Cd₂Pb₄Se₅Te (space group P-3m1, trigonal), neutral vacant Cd site (Va_Cd), 36-atom simulation cell; DFT (r2SCAN); average outward breathing displacement of the defect's nearest neighbours 0.094 Å; maximum atomic displacement in the host lattice 0.133 Å
LuLa₅O₉ (space group P3m1, trigonal), neutral vacant O site (Va_O) (site 8 of 9), 45-atom simulation cell; DFT (PBEsol); average outward breathing displacement of the defect's nearest neighbours 0.063 Å; maximum atomic displacement in the host lattice 0.142 Å
AuNi₄Sc (space group F-43m, cubic), neutral antisite Au on the Ni sublattice (Au_Ni), 24-atom simulation cell; DFT (r2SCAN); average outward breathing displacement of the defect's nearest neighbours 0.081 Å; maximum atomic displacement in the host lattice 0.093 Å
Pd₄MgSr₂Sb₃ (space group P-4m2, tetragonal), neutral vacant Sb site (Va_Sb) (4-fold site), 30-atom simulation cell; DFT (r2SCAN) (remark: doubtful: the cell's symmetry or starting geometry may have kept it from a lower structure); average outward breathing displacement of the defect's nearest neighbours -0.854 Å; maximum atomic displacement in the host lattice 0.861 Å
Sn₃Pb₄S₇ (space group Imm2, orthorhombic), neutral antisite S on the Pb sublattice (S_Pb) (site 3 of 4), 28-atom simulation cell; DFT (r2SCAN); average outward breathing displacement of the defect's nearest neighbours 0.086 Å; maximum atomic displacement in the host lattice 0.319 Å
CuGaCr4S8 (space group F-43m), neutral Cu-on-S antisite (next to 3 Cr and 1 Cu), 28-atom cell; DFT (r2SCAN) (remark: not the ground state); average outward breathing displacement of the defect's nearest neighbours 0.134 Å; maximum atomic displacement in the host lattice 0.453 Å
In3Ga5N8 (space group Pm), neutral N vacancy (site 6 of 8), 32-atom cell; DFT (r2SCAN); average outward breathing displacement of the defect's nearest neighbours -0.033 Å; maximum atomic displacement in the host lattice 0.310 Å
Mg3Zn4S2Se5 (space group R3m), neutral Zn vacancy (site 3 of 4), 42-atom cell; DFT (r2SCAN); average outward breathing displacement of the defect's nearest neighbours -0.039 Å; maximum atomic displacement in the host lattice 0.079 Å
Pt3Cu (space group Cmmm), neutral Pt vacancy (next to 4 Cu and 8 Pt), 32-atom cell; DFT (r2SCAN); average outward breathing displacement of the defect's nearest neighbours -0.049 Å; maximum atomic displacement in the host lattice 0.079 Å
Pt₂YMg₄ (space group P4₂/mnm, tetragonal), neutral vacant Pt site (Va_Pt), 28-atom simulation cell; DFT (r2SCAN); average outward breathing displacement of the defect's nearest neighbours 0.012 Å; maximum atomic displacement in the host lattice 0.297 Å
Zn₉Pt₂Sc₃ (space group C2/m, monoclinic), neutral vacant Zn site (Va_Zn) (8-fold site), 28-atom simulation cell; DFT (r2SCAN); average outward breathing displacement of the defect's nearest neighbours -0.193 Å; maximum atomic displacement in the host lattice 0.492 Å
TlHgYMg (space group F-43m, cubic), neutral antisite Y on the Mg sublattice (Y_Mg), 32-atom simulation cell; DFT (r2SCAN); average outward breathing displacement of the defect's nearest neighbours 0.020 Å; maximum atomic displacement in the host lattice 0.093 Å